Within EV93, rhombohedral YAuO2 in R-3m is found to have an extinction coefficient at 193 nm of 1.012, a long-wavelength refractive index (mean over directions) of 2.268 and a birefringence (extraordinary less ordinary index) of -0.083.

Within PBEsol, Mg5HgO6 in P-6m2 is found to have an extinction coefficient at 193 nm of 0.600.

Within r2SCAN, BaHgF4 in P4/mmm (remark: doubtful: two programs disagree under PBEsol) is found to have an extinction coefficient at 193 nm of 0.514.

LiSrBi in P63/mmc was studied in SOGGA11, where its extinction coefficient at 193 nm equals 1.629.